Calculated properties

Sc2Au4ZnGa(10-10) slab (R-3m, No. 166), t_film = 6.6 Å by PBEsol -> density of states within about 0.2 eV of the Fermi level 0.576 states/eV per atom
AgIn, (100)-oriented slab, film thickness ~13 Å, plane indexed on the ordered lattice, Bi replacing the outermost In atoms by PBEsol -> density of states within about 0.2 eV of the Fermi level 0.350 states/eV per atom